crystal	system	method	strain energy Es [meV per atom]	avg. in-plane σ2D (tension > 0) [N/m]
Mo2SSe3	sheet, +0.8% biaxial strain in its plane	r²SCAN	1.675	1.185